Simulation summary

Q: What does ωB97X-D3(BJ) give for gaseous ScI2⁺ (singlet, cation of: scandium diiodide)?
A: The zero point energy (ZPE) is 0.047 eV.

Q: What does ωB97X-D3(BJ) give for gaseous Ga(O2CH)3⁻ (doublet, rearranged, anion of: tris(formato)gallium)?
A: The zero point energy (ZPE) is 1.904 eV.

Q: What does ωB97X-D3(BJ) give for gaseous GeCl3Br (name: bromotrichlorogermane)?
A: The zero point energy (ZPE) is 0.150 eV, the lowest harmonic wavenumber ν̃_min is 111 1/cm and the harmonic wavenumber of the highest-frequency mode is 476 1/cm.

Task: estimate the ωB97X-D3(BJ) result for gaseous SnH2Et2⁻ (doublet, anion of: diethyldihydridotin) (remark: the ion is at best metastable).
Answer: zero point energy (ZPE) 3.766 eV

Task: estimate the ωB97X-D3(BJ) result for gaseous MgMe⁻ (singlet, anion of: methylmagnesium).
Answer: zero point energy (ZPE) 0.878 eV, lowest harmonic wavenumber ν̃_min 365 1/cm and harmonic wavenumber of the highest-frequency mode 3033 1/cm

Q: What does ωB97X-D3(BJ) give for gaseous Ir(C2H4)(CO) (name: carbonyl(ethylene)iridium)?
A: The zero point energy (ZPE) is 1.677 eV.

Task: estimate the ωB97X-D3(BJ) result for gaseous La(SH)⁺ (doublet, cation of: (sulfanyl)lanthanum).
Answer: zero point energy (ZPE) 0.212 eV

Q: What does ωB97X-D3(BJ) give for gaseous InMe(iPr)⁺ (singlet, cation of: isopropyl(methyl)indium)?
A: The zero point energy (ZPE) is 3.532 eV.